Simulation summary

Si dangling bond backed by two C and one N near the nitrided SiO2/4H-SiC(11-20) interface, 0.6 Å into the 4H-SiC from interface 2, total charge 0, reaction: Si• + H2O → Si-OH + H by hybrid DFT (HSE06) (remark: one path at one site in one model; the bonds that change differ from those named; an end point may not be fully relaxed; the path dips below its start; the reactants have a lower arrangement; not checked against measurements) → activation barrier in the forward direction 0.92 eV, ΔE_rxn 0.21 eV
SiO2/Si0.75Ge0.25(001) strained to Si, Si dangling bond (backed by two Si and one Ge, a model of the Pb1 centre) near the interface, 1.0 Å into the Si0.75Ge0.25 from interface 1, total charge 0, reaction: Si• + H2 → Si-H + H by HISS (remark: one path at one site in one model; the same calculation in HSE06 missed its lab check) → activation barrier in the forward direction 1.20 eV, reverse reaction barrier 0.17 eV, ΔE_rxn 1.03 eV
near-interface Si dangling-bond defect backed by one Si and two O in SiO2 on Si(110), 1.4 Å into the amorphous SiO2 from interface 1, total charge 0, reaction: Si• + NH3 → Si-NH2 + H by DFT (r2SCAN) (remark: one path at one site in one model; the released atom ends up bonded, not free; an end point may not be fully relaxed; more than one step, with one saddle converged; not checked against measurements) → activation barrier in the forward direction 0.20 eV